Computed values

When ordered In0.5Ga0.5Se (R3m, #160) (gap: HSE06, wavelength: 821, thickness: 500) is calculated with an independent-particle absorption spectrum (r2SCAN, shifted to HSE06's gap) (remark: on HSE06's gap), the absorption coefficient at 821 nm is 0.79 per μm and the limiting solar efficiency of a film 500 nm thick is 25.3 %.